First-principles data

CsRbGa2S4 (C2), neutral Rb-on-Cs antisite, 32-atom cell, from the pure elements by MACE-MPA-0 (machine-learned potential) => formation energy E_f 0.16 eV
Ga2PAs (Cm, No. 8), neutral vacancy on the P sublattice (site 1 of 2), 32 atoms per supercell, pure elements as reference by DFT (LDA) (remark: doubtful: it includes the strain energy of another functional's geometry) => formation energy E_f 3.54 eV
Eu2GaAl3 (R-3m, No. 166), neutral Ga on the Al site, 24 atoms per supercell, pure elements as reference by PET-OMat-S (machine-learned potential) => formation energy E_f -0.16 eV
Mg2NCl (R-3m, No. 166), neutral Mg self-interstitial, 28 atoms per supercell, pure elements as reference by DFT-PBEsol => formation energy E_f 6.48 eV
CaZn2Sb2 (P-3m1), neutral Ca vacancy, 30-atom cell, from the pure elements by PET-OMAD-S (machine-learned potential) => formation energy E_f 3.13 eV
VW4Ge3Si7 (Cm), neutral Si vacancy (site 6 of 7), 30-atom cell, from the pure elements by DFT-PBE (remark: doubtful: it includes the strain energy of another functional's geometry) => formation energy E_f 2.47 eV
Co3NiSi8 (Cmmm, No. 65), neutral Si on the Co site (site 2 of 2), 24 atoms per supercell, pure elements as reference by DFT-PBE => formation energy E_f 2.91 eV
AlB2-type TiB2 (P6/mmm), neutral C interstitial, 24-atom cell, B-rich by DFT-PBEsol (remark: doubtful: it includes the strain energy of another functional's geometry) => formation energy E_f 5.90 eV